{"compound": "rhombohedral cesium germanium chloride", "method": "HSE06+D3", "calculated band gap [eV]": 2.47}